First-principles data

GGA-PBEsol gives the Σ9 [1-10] ATGB with (5 5 11) and (1 1 13) boundary planes in Cu (fcc) (remark: not checked against measurements; may depend on the cell's size) a W_sep (work of separation) of 3.15 J/m².

r2SCAN+rVV10 gives AlN in the zinc blende structure with calcium occupying 4.17% of the cation sites and oxygen 4.17% of the anion sites (zero stress, one Al₄₆Ca₂N₄₆O₂ special quasirandom structure (SQS)) an O effective coordination number of 3.5 and an average length of bonds to O of 1.900 Å.

LAK on r2SCAN geometries gives heavily gallium-doped In₂O₃ (Ia-3) with 6.25% indium-site substitution (1.9×10²¹ cm⁻³) (ordered array of neutral impurities, 6 nearest-neighbor O, pure host's r2SCAN lattice, local symmetry -3, spin-orbit coupling neglected) (remark: not checked against measurements) a theoretical E_C − E_V of the undoped host of 1.915 eV.

LAK predicts that LaMg₂Ni in No. 63 (structure optimized with r2SCAN, axes chosen so that b > c > a) has a ballistic conductance per unit area across the (001) plane of 0.333 ×10¹⁵ S/m², a ballistic conductance per unit area across the (100) plane of 0.478 ×10¹⁵ S/m², a ballistic conductance per unit area across the (010) plane of 0.234 ×10¹⁵ S/m², a ballistic conductance per unit area across the (110) plane of 0.452 ×10¹⁵ S/m², a ballistic conductance per unit area across the (101) plane of 0.456 ×10¹⁵ S/m² and a ballistic conductance per unit area across the (011) plane of 0.308 ×10¹⁵ S/m².